Simulation summary

Within transition-state theory on ωB97M-V//r2SCAN+rVV10, the reaction OH* + OctSH → C8H17S* + H2O (OctSH = 1-octanethiol) on a-SiO2 with a surface OH coverage of 4.1 per nm² (2.90 nm² cell, gas at 10 Pa) (remark: not checked against measurements; one patch of a glass that a learned potential made; the slab has a lower form) is found to have an activation energy from the local Arrhenius slope for gaseous product desorption at 250 °C of 0.41 eV and a decadic logarithm of the rate constant for release of the gaseous product from the surface in s⁻¹ at 250 °C of 11.5.
Within transition-state theory on r2SCAN+rVV10, the reaction O-H* + Hf(OtBu)4 → O-Hf(OtBu)3* + tBuOH (Hf(OtBu)4 = tetrakis(tert-butoxo)hafnium) on amorphous HfO2 with 6.7 OH per nm² (2.39 nm² cell, gas at 10 Pa) (remark: not checked against measurements; includes a surface proton's move; one patch of a glass that a learned potential made) is found to have an activation energy from the local Arrhenius slope for gaseous product desorption at 250 °C of 0.71 eV, a log10 of the product desorption prefactor in s⁻¹ (250 °C) of 19.1 and a decadic logarithm of the rate constant for release of the gaseous product from the surface in s⁻¹ at 250 °C of 12.2.
The reaction [CHO2]* + HfCl4 → Cl* + [CHO2]HfCl3 at a full inhibitor layer of HCOOH (bound by HCOOH + NH2* → CHO2* + NH3; 4.3 per nm²), less one molecule per cell, on amorphous Si3N4 with surface densities of 4.3 NH2 and 4.3 NH per nm² (1.16 nm² cell, gas at 10 Pa) was studied in transition-state theory on optB88-vdW//r2SCAN+rVV10 (remark: not checked against measurements; its edge-sharing tetrahedra may be unusually reactive; one patch of a glass that a learned potential made; the slab has a lower form; with estimated vibrations), where its activation energy from the local Arrhenius slope for gaseous product desorption at 250 °C equals 1.18 eV and its decadic logarithm of the rate constant for release of the gaseous product from the surface in s⁻¹ at 250 °C equals 7.5.